Relaxed structures from a DFT study of interstitial O near the interface of amorphous HfO2 on amorphous InGa3Zn2O8

They can include metastable forms and reference structures, such as a clean host or a free molecule. Learned potentials proposed many of the starting structures, and made any amorphous part.

A periodic cell (Ga60Hf80In20O321Zn40), relaxed in HSE06:
521
Lattice="11 11 0 -11 11 0 0 0 25.96" pbc="T T T"
O -4.713 8.381 0.003
O 6.301 8.373 0.008
Ga 0.883 15.824 0.148
Ga 0.86 4.857 0.177
O 0.623 1.332 0.389
O 1.329 12.308 0.4
Ga -9.201 9.327 0.546
Ga 1.8 9.368 0.569
O 4.506 5.754 0.734
O -6.706 10.986 0.654
O 4.277 10.994 0.656
O 4.508 16.748 0.727
O 0.521 8.066 0.823
O 0.586 18.97 0.768
O -0.737 5.846 0.949
O -7.547 8.458 0.904
O 3.445 8.467 0.913
O -0.734 16.805 0.928
Zn -6.26 12.896 0.979
Zn 4.752 12.887 0.998
In -1.268 2.44 1.099
In -1.364 13.427 1.058
O -3.321 9.941 1.336
O 7.692 9.96 1.32
O 1.816 5.503 1.669
O -3.819 5.86 1.709
Zn -3.765 11.82 1.735
Zn 7.279 11.853 1.702
O 1.827 16.442 1.661
O -3.822 16.851 1.708
Zn -3.927 7.966 1.788
Zn 7.076 7.954 1.786
In -1.237 9.823 1.827
In 9.759 9.82 1.837
O -10.006 10.326 1.927
O 0.998 10.375 1.969
Ga -6.518 9.767 2.085
Ga 4.476 9.78 2.092
Ga -9.619 12.273 2.135
O -4.815 13.617 2.148
O 6.223 13.615 2.139
Zn -5.312 15.58 2.083
Zn 5.706 15.58 2.078
O -7.869 13.013 2.179
Ga 0.506 17.723 2.239
Ga 0.495 6.769 2.258
Ga 1.489 12.26 2.329
O 3.207 13.041 2.285
O -1.954 18.775 2.333
O 0.576 3.012 2.401
In 3.456 6.761 2.44
O -1.969 7.785 2.359
O 0.527 13.894 2.374
In 3.461 17.762 2.434
Ga -2.107 5.615 2.534
O -1.694 11.859 2.481
O 9.332 11.864 2.478
O -2.124 14.708 2.542
Ga -2.106 16.593 2.522
O -2.103 3.728 2.555
Zn 2.601 3.833 2.697
Zn 2.652 14.856 2.686
O -5.798 8.073 2.869
O 5.2 8.081 2.868
O -5.256 11.04 3.003
O 5.765 11.04 2.999
O 1.711 7.838 3.142
O 1.699 18.816 3.127
O 4.208 4.907 3.368
O -7.697 10.159 3.446
O 4.237 15.928 3.375
O 3.299 10.195 3.451
O -0.403 16.732 3.52
O -0.411 5.787 3.552
Zn -3.475 13.862 3.615
Zn 7.546 13.877 3.622
Ga -9.518 9.626 3.716
Ga 1.481 9.621 3.747
Zn -6.982 11.998 3.7
Zn 4.112 11.997 3.775
Ga 0.15 15.002 3.845
Ga 0.148 4.061 3.888
O -0.713 9.641 3.99
O -0.722 20.636 3.981
O -9.843 11.735 4.066
O 1.163 11.723 4.156
O -2.82 6.049 4.299
O -2.803 17.039 4.289
In -1.96 7.955 4.499
Ga -4.276 10.632 4.481
Ga 6.758 10.627 4.468
In -0.94 11.779 4.514
In 10.079 11.79 4.505
O 1.889 15.23 4.526
In -1.953 18.946 4.485
O 1.882 4.261 4.567
Ga -5.572 7.86 4.713
Ga 5.43 7.864 4.711
O -3.921 8.87 4.689
O 7.093 8.862 4.669
O 3.465 6.892 4.888
O 8.021 11.948 4.947
O 3.446 17.887 4.887
O -0.761 2.954 5.041
O -2.997 11.944 4.954
O -0.761 13.938 5.035
O -4.404 14.565 5.093
O 6.598 14.564 5.099
Ga 3.442 5.049 5.157
Ga 3.433 16.046 5.153
O -7.328 12.941 5.283
O 3.688 12.929 5.34
Ga -3.778 16.188 5.548
Ga -3.786 5.191 5.556
O 1.601 9.275 5.596
O 1.594 20.282 5.571
O -5.114 6.427 5.723
O 5.902 6.431 5.714
O -5.15 11.222 5.984
O 5.871 11.21 5.971
In -9.11 12.232 6.016
Ga 2.758 8.011 6.141
In 1.903 12.227 6.072
Ga 2.746 19.017 6.129
Zn -5.946 13.9 6.166
Zn 5.062 13.919 6.192
O -6.442 8.682 6.334
O 4.57 8.681 6.336
O -1.275 18.89 6.443
O -1.277 7.893 6.455
O -0.199 0.318 6.555
O -0.208 11.315 6.578
Zn 0.008 9.31 6.707
Zn 0.004 20.313 6.684
Ga -0.555 3.392 6.808
O 4.063 4.526 6.83
Ga -3.578 12.087 6.77
Ga 7.439 12.086 6.765
Ga -0.56 14.398 6.798
O 4.045 15.532 6.832
Ga -6.277 10.362 7.118
Ga 4.741 10.363 7.114
O 1.045 2.623 7.319
O -0.459 5.135 7.298
O -3.054 5.18 7.272
O 1.038 13.637 7.33
O -0.46 16.142 7.285
O -3.054 16.182 7.267
Zn -5.347 7.229 7.418
Zn 5.662 7.22 7.415
O -7.991 10.986 7.383
O 3.025 10.972 7.406
O -1.913 2.319 7.577
Ga -1.878 6.605 7.62
O -4.691 13.319 7.571
O -1.919 13.33 7.573
O 6.32 13.309 7.574
Ga -1.879 17.608 7.614
O 2.049 7.417 7.722
O 2.036 18.43 7.714
O -2.71 10.762 7.797
O 8.306 10.752 7.785
O -3.601 7.642 8.229
O 7.405 7.642 8.226
Ga 9.91 11.64 8.197
Ga -1.107 11.656 8.201
Zn 0.923 5.89 8.286
Zn 0.92 16.894 8.28
O -5.233 10.385 8.61
O 5.781 10.389 8.606
In -3.313 3.601 8.679
O 0.419 9.788 8.674
In -3.317 14.605 8.675
O 0.399 20.807 8.661
Ga 4.208 4.667 8.766
Ga 4.2 15.671 8.771
O -6.461 6.658 8.892
O 4.547 6.652 8.889
Ga -3.559 9.407 8.856
Ga 7.447 9.407 8.852
Ga -8.808 10.334 8.905
Ga 2.203 10.322 8.926
Zn 1.779 2.652 9.022
Zn 1.775 13.659 9.031
O -0.803 6.89 9.212
Zn -5.534 12.541 9.186
Zn 5.474 12.531 9.185
O -7.23 13.876 9.153
O 3.769 13.875 9.151
O -0.804 17.893 9.206
Ga 2.847 18.39 9.447
Ga 2.853 7.381 9.457
O 6.009 15.638 9.546
O 2.374 5.459 9.601
O -7.549 9.177 9.585
O 3.461 9.165 9.605
O -4.988 15.636 9.556
O 2.369 16.462 9.595
Ga -0.276 8.683 10.019
O -9.047 11.777 9.972
O 1.954 11.777 9.976
O -1.099 11.991 10.031
O 9.902 11.989 10.028
Ga -0.279 19.689 10.012
O -2.052 9.315 10.124
O 8.946 9.317 10.124
O -3.824 13.058 10.091
O 7.176 13.057 10.097
In -4.678 6.637 10.191
In 6.321 6.638 10.194
O -2.136 4.158 10.443
O -2.136 15.16 10.439
O -4.574 8.829 10.479
O 6.427 8.827 10.479
O 1.338 7.821 10.607
O 1.335 18.831 10.596
Ga -1.446 5.863 10.68
Ga -6.134 9.886 10.67
Ga 4.871 9.881 10.686
Ga -1.446 16.866 10.675
O 1.124 3.147 10.759
O -6.175 11.705 10.773
O 4.827 11.7 10.77
O 1.121 14.15 10.765
Ga -2.694 11.941 11.012
Ga 8.311 11.94 11.014
Zn -10.518 11.452 11.133
Zn 0.481 11.451 11.135
O -2.855 6.853 11.168
In -7.686 12.997 11.208
In 3.321 12.998 11.204
O -2.855 17.854 11.166
Ga 1.843 4.804 11.405
Ga 1.844 15.809 11.404
Zn -3.75 14.481 11.566
Zn 7.256 14.478 11.572
O 3.532 4.018 11.697
O -0.023 5.324 11.689
Ga -3.046 8.808 11.675
Ga 7.953 8.807 11.676
O 3.534 15.021 11.691
O -0.023 16.331 11.684
O 0.095 9.603 11.848
O 0.095 20.607 11.845
O -5.903 6.671 11.872
O 5.093 6.671 11.874
In -0.707 3.146 12.04
In -0.71 14.148 12.035
O -3.307 10.69 12.203
O 7.698 10.688 12.205
O -6.467 9.375 12.385
O 4.542 9.379 12.401
Ga 4.725 5.056 12.53
Ga 1.141 8.037 12.495
O -2.625 13.105 12.496
O 8.378 13.101 12.501
Ga 4.726 16.058 12.529
Ga 1.143 19.044 12.487
O 0.004 1.294 12.821
O 2.111 6.321 12.822
O 0.006 12.299 12.823
O 2.113 17.329 12.811
O -8.172 11.957 12.93
O 2.833 11.958 12.927
O -4.782 15.105 12.976
O 6.219 15.106 12.975
Zn -5.296 8.06 13.191
Zn 5.704 8.054 13.2
O 1.278 3.719 13.341
O 1.284 14.732 13.339
O -0.4 7.412 13.405
O -3.39 8.246 13.362
O 7.608 8.244 13.362
O -0.4 18.42 13.399
Zn -0.603 10.418 13.465
Zn 10.4 10.418 13.468
Zn -7.533 10.228 13.626
Zn 3.465 10.228 13.633
O -1.29 4.207 13.805
O -1.289 15.212 13.797
Hf 0.257 5.526 13.868
Hf 0.256 16.535 13.86
O 2.117 19.626 14.047
Hf 1.576 1.943 14.111
O 2.117 8.62 14.054
Hf -3.576 11.803 14.088
Hf 7.427 11.797 14.091
Hf 1.586 12.955 14.102
O 4.297 5.245 14.372
O 4.302 16.25 14.372
Zn -2.073 7.469 14.533
Zn -2.071 18.476 14.533
Hf 3.183 6.928 14.711
O -2.065 10.687 14.723
O 8.941 10.683 14.73
O -5.259 13.022 14.72
O 5.747 13.021 14.716
Hf 3.188 17.937 14.704
O -6.07 7.948 14.969
O 4.924 7.939 14.975
Hf -5.273 15.013 15.048
Hf 5.733 15.014 15.045
O -10.457 10.798 15.062
O 0.535 10.781 15.057
O -4.862 10.62 15.279
O 6.138 10.614 15.276
O -2.509 13.139 15.324
O 8.488 13.132 15.334
O 1.663 5.682 15.363
O 1.661 16.7 15.352
O -7.688 10.586 15.524
O 3.305 10.589 15.529
O -7.957 13.45 15.504
O 3.054 13.456 15.498
O -3.674 5.054 15.583
O -0.921 5.952 15.608
O -3.686 16.062 15.581
O -0.926 16.96 15.6
O 0.419 2.191 15.768
Hf -1.866 4.092 15.801
O 0.438 13.175 15.764
Hf -1.877 15.104 15.787
Hf -1.044 11.851 16.099
Hf 9.953 11.851 16.111
Hf -6.388 11.986 16.122
Hf 4.619 11.984 16.118
O -3.037 7.903 16.16
Hf -9.414 9.463 16.154
Hf 1.578 9.455 16.152
O -3.038 18.904 16.158
Hf -4.828 8.863 16.438
Hf 6.168 8.857 16.44
O 2.703 7.674 16.602
O 2.716 18.688 16.593
O -0.001 8.11 16.713
O 0.001 19.118 16.708
O -5.588 14.938 17.035
O 5.421 14.941 17.03
O -0.046 15.116 17.031
O -0.041 4.122 17.052
Hf 0.68 6.204 17.075
Hf 0.676 17.204 17.066
Hf 1.833 2.995 17.157
Hf 1.839 13.989 17.151
O -5.513 7.18 17.547
O -0.893 10.384 17.492
O 10.1 10.389 17.509
O 5.48 7.181 17.554
O -5.058 12.195 17.631
O 5.962 12.197 17.619
O -2.553 4.279 17.707
O -2.565 15.274 17.696
Hf -1.863 19.495 17.749
Hf -4.148 5.621 17.802
Hf -1.863 8.496 17.751
Hf -4.162 16.616 17.81
O -1.471 1.84 17.885
O -6.051 9.698 17.934
O -3.51 9.692 17.92
O 4.942 9.706 17.927
O 7.486 9.683 17.917
O -8.836 10.106 17.887
O 2.167 10.079 17.891
O -1.473 12.829 17.872
O -7.505 12.878 17.893
O 3.51 12.873 17.884
O 2.172 4.838 18.014
O 2.173 15.841 17.989
Hf -7.313 8.077 18.434
Hf 3.674 8.088 18.441
O 1.047 1.787 18.562
O 1.058 12.776 18.551
O -2.758 6.848 18.682
O -2.768 17.841 18.678
Hf -5.727 13.83 18.81
Hf 5.296 13.833 18.801
Hf -0.941 3.654 18.898
O -0.244 5.774 18.907
Hf -0.955 14.648 18.874
O -0.255 16.769 18.887
O 1.656 7.531 19.006
O 1.659 18.518 18.982
Hf -4.594 10.927 19.24
Hf 6.416 10.931 19.228
Hf -0.936 11.412 19.244
Hf 10.076 11.431 19.257
Hf -8.338 11.505 19.321
Hf 2.688 11.493 19.305
O -4.929 15.756 19.425
O 6.081 15.765 19.414
O -0.868 8.455 19.559
O -0.868 19.424 19.552
O 3.83 6.455 19.676
O 3.834 17.447 19.665
O -4.094 13.087 19.811
O 6.926 13.093 19.807
Hf 1.773 5.64 19.923
Hf 1.78 16.63 19.904
O -6.386 11.932 19.997
O 4.644 11.923 19.982
O -7.739 9.41 20.09
O 3.266 9.423 20.097
O -2.636 10.807 20.132
O 8.373 10.802 20.126
O -2.149 4.525 20.25
O -10.222 10.773 20.157
O 0.777 10.798 20.16
O -2.158 15.514 20.24
O 0.719 3.915 20.326
O 0.729 14.907 20.268
Hf -1.539 6.503 20.44
O -1.141 13.083 20.434
O -6.818 14.441 20.434
O 4.21 14.438 20.423
Hf -1.541 17.486 20.429
O -1.135 2.088 20.467
Hf 0.955 8.789 20.536
Hf 0.963 19.765 20.513
O 6.159 9.742 20.947
O -4.85 9.761 20.963
O -8.659 12.617 21.133
O 2.392 12.619 21.08
Hf 4.724 5.322 21.18
Hf 4.742 16.319 21.167
O 0.405 6.804 21.275
O -2.923 7.705 21.326
Hf -3.405 14.268 21.285
Hf 7.615 14.266 21.29
O 0.408 17.78 21.257
O -2.926 18.678 21.326
Hf 0.547 2.32 21.547
Hf 0.573 13.284 21.451
O 2.648 5.602 21.749
O 2.654 16.58 21.731
Hf -2.85 9.646 21.838
Hf 8.124 9.62 21.813
Hf 4.38 9.044 21.864
Hf -6.624 9.05 21.858
O -0.715 20.485 21.933
O -4.363 4.911 21.972
O -5.699 7.183 22.003
O 5.301 7.176 22.015
O -0.712 9.509 21.966
Hf -6.808 13.006 21.994
Hf 4.222 12.997 21.982
O -4.384 15.901 21.984
O 2.278 19.426 22.143
O 2.288 8.443 22.155
O -1.869 5.703 22.446
O -1.881 16.671 22.449
O -6.812 10.963 22.516
O 4.239 10.954 22.516
O -4.8 13.147 22.502
O 6.233 13.143 22.508
Hf -3.757 6.684 22.927
O -6.784 14.969 22.898
O 4.252 14.969 22.879
Hf -3.762 17.666 22.934
O -2.312 2.831 22.951
O -2.355 13.829 22.958
O 0.454 3.484 23.149
Hf 1.623 6.779 23.078
O 0.5 11.911 23.091
O 0.416 14.473 23.059
Hf 1.63 17.752 23.06
O 0.424 0.938 23.242
O -3.76 8.707 23.503
O 7.236 8.686 23.502
O 8.687 10.737 23.508
O -2.305 10.778 23.532
Hf -0.323 21.143 23.749
Hf -0.296 10.191 23.803
Hf -1.372 4.405 23.892
O 3.151 12.703 23.944
Hf -1.365 15.383 23.886
O 0.302 19.177 23.946
O 0.298 8.209 23.962
O -6.716 8.925 24.005
O 4.314 8.929 24.012
O -7.852 12.709 24.032
O 3.107 6.371 24.403
Hf -3.931 13.193 24.401
Hf 7.092 13.2 24.411
O 3.109 17.369 24.389
O 0.314 5.797 24.516
O -5.203 5.97 24.459
O 5.795 5.955 24.473
Hf -7.088 10.857 24.549
Hf 3.905 10.861 24.546
Hf 1.24 13.197 24.53
O 0.302 16.763 24.494
Hf 1.252 2.188 24.673
O -2.499 6.515 24.704
O -4.951 11.303 24.651
O 6.077 11.302 24.692
O -2.502 17.493 24.708
Hf 4.124 4.493 24.772
Hf 4.146 15.488 24.752
O 1.943 10.189 24.909
O -9.092 10.269 24.955
O -2.99 3.918 25.075
Hf 7.499 9.949 25.148
O -2.93 14.869 25.14
Hf -3.509 9.965 25.158
Hf -6.364 7.458 25.344
Hf -0.82 7.364 25.395
Hf 4.638 7.462 25.356
O -5.594 14.017 25.398
O 5.396 13.993 25.4
O 2.328 14.839 25.371
Hf -0.812 18.339 25.388
O -0.339 3.503 25.541
O 2.321 3.828 25.471
O -1.437 9.374 25.528
O -0.274 14.429 25.547
O -1.387 20.388 25.53
Zn -3.799 5.492 25.805
O 0.031 11.887 25.845
Zn -3.795 16.452 25.805
O -2.885 12.248 25.91
O 8.21 12.288 25.892
